Mg4Au (No. 139) was studied in PBEsol, where its ΔE_f equals -0.24 eV/atom. Within r2SCAN, GaBPSb (No. 24) is found to have a V/N of 18.9 A^3/atom. W2BiLiO8 (No. 82) was studied in PBEsol, where its CBM effective mass equals 1.29 m_0. W2TiMoSe8 (P3m1) was studied in rVV10, where its calculated band gap E_g equals 0.00 eV. PbAg2Cl4 (No. 12) was studied in PBEsol, where its ΔE_f equals -0.75 eV/atom. SnSTe (No. 166) was studied in rev-vdW-DF2, where its density of states N(E) averaged over approximately E_F ± 0.2 eV equals 0.327 states/eV per atom. NbRhGe (F-43m) was studied in r2SCAN, where its CBM effective mass equals 0.22 m_0. Within HSE06, Sr4AsSe2I (No. 10) is found to have an average distance d_avg from Sr to the 6 nearest atoms of 3.213 Å. Within HISS, AlGa3Ba (No. 107) is found to have a density of states N(E) averaged over approximately E_F ± 0.2 eV of 0.188 states/eV per atom. Zn6CdS7 (No. 160) was studied in PBEsol, where its elastic stiffness coefficient c33 equals 139.4 GPa, its elastic stiffness coefficient c44 equals 26.35 GPa, its Poisson's ratio from the Hill-averaged bulk and shear moduli equals 0.320, its polycrystalline longitudinal sound velocity equals 5.183 km s⁻¹, its transverse acoustic velocity v_T in polycrystalline form equals 2.669 km s⁻¹ and its θ_D from elastic constants equals 328.2 K. Within r2SCAN, BaAsBS4 (No. 12) is found to have a mass per unit volume of 3.240 g/cc, an average nearest-neighbor distance ⟨d_NN⟩ of 2.101 Å, a unit-cell parameter a of 16.00 Å, a b-axis length of 6.146 Å, a c lattice constant of 7.507 Å and a β (conventional cell) of 102.8 °. TlClBr2 (No. 1) was studied in rVV10, where its bulk modulus B equals 15 GPa.